DFT results

At the LAK ΔSCF on r2SCAN geometries level, an O atom (neighbours Ga at 1.90 Å (which has 4 O), Zn at 2.11 Å (4 O), In at 2.25 Å (5 O), In at 2.26 Å (6 O); 2.52 Å from the defect) at an O vacancy holding one H (charge -1; as H on metal; the missing O was bonded to 2 In, 1 Ga and 1 Zn; nearest metals Zn at 1.9 Å, Ga at 2.0 Å, In at 2.1 Å, In at 2.4 Å and Ga at 3.4 Å) in amorphous In-Ga-Zn-O (In:Ga:Zn = 3:1:2) (remark: not checked against measurements; a learned potential made the glass; it may ionize in a larger cell; metals trap two of the electrons, and in HSE06 such forms are almost never as stable as charge +1; without the cell's charged background, about 0.2 eV higher per unit of positive charge) shows an oxygen 1s core-level binding energy minus its mean value in the film without defects of 0.71 eV.
According to PBEsol ΔSCF on HSE06 geometries, an O atom (bonded to 3 Hf at 1.97 to 2.22 Å; 1.9 Å into the orthorhombic HfO2 from the interface) in a stack of orthorhombic-phase (100) HfO2 on top of a-Al2O3 (remark: atoms' shifts narrowly missed their lab check; one small model of the interface) has an O 1s core-electron binding-energy shift ΔE_b against the site-averaged value inside orthorhombic HfO2 of -0.11 eV, an initial-state part of the O 1s shift (relative to the mean line inside the orthorhombic HfO2) of -0.13 eV and a final-state (screening) part of the O 1s shift (relative to the mean line inside the orthorhombic HfO2) of 0.02 eV.
According to r2SCAN ΔSCF, a random atom in amorphous In-Ga-Zn-O (In:Ga:Zn = 5:1:6) (in the absence of defects) (remark: not checked against measurements; a learned potential made the glass) has an O 1s core-level binding energy shift relative to the O average in the defect-free film, averaged over the 5 sites bonded to 1 In and 3 Zn of 0.15 eV, a Zn 2p BE shift vs. the defect-free film's Zn mean (average of 8 sites) of -0.06 eV, a Zn 2p chemical shift with respect to the average Zn 2p binding energy in the defect-free film, lowest of 8 sites of -0.28 eV, a Zn 2p BE shift vs. the defect-free film's Zn mean (highest of 8 sites) of 0.36 eV, a 1σ of the Zn 2p CLS (N = 8 sites) of 0.20 eV and a site-averaged Zn 2p CLS in 4-fold oxygen coordination (5 sites, site BE minus mean Zn BE in the defect-free film) of -0.04 eV.
According to PBEsol ΔSCF on HSE06 geometries, an O atom (bonded to 2 Si at 1.63 to 1.64 Å with an angle of 125°; 3.0 Å from the defect's centre; 2.8 Å into the amorphous SiO2 from the interface) at a Si dangling bond (backed by three C) with added F (charge 0; 0.3 Å into the amorphous SiO2 from the interface) in a stack of SiO2/4H-SiC(1-100) interface (remark: atoms' shifts narrowly missed their lab check; one small model of the interface) has a change in the same atom's O 1s binding energy on introducing the defect of -0.08 eV, an O 1s initial-state shift referenced to the same atom without the defect of -0.15 eV and a final-state relaxation contribution to the O 1s BE shift vs. the same atom with no defect of 0.07 eV.